With r²SCAN with a full core hole, we obtain for an O atom (neighbours Ga at 1.85 Å (which has 4 O), Ga at 1.87 Å (4 O), Zn at 2.09 Å (3 O); 3.16 Å from the defect) at an O vacancy (charge 0; the missing O was bonded to 1 In, 1 Ga and 2 Zn; nearest metals Zn at 1.6 Å, Ga at 1.8 Å, Zn at 1.8 Å, In at 2.9 Å and Zn at 3.4 Å) in amorphous In-Ga-Zn oxide (In:Ga:Zn = 2:1:2) (1 eV broadening, energy scale calibrated to ZnO's measured peak) (remark: not checked against measurements; a learned potential made the glass) an O K-edge XANES peak height (absolute cross section, peak 1 of 4) of 0.97 Mb, a cross section at the 2nd of 4 maxima in the O K-edge NEXAFS of 1.08 Mb, an O K-edge XANES peak cross-section (peak 3 of 4) of 0.97 Mb and a photoabsorption cross-section σ at O K-edge peak 4 of 4 of 0.40 Mb.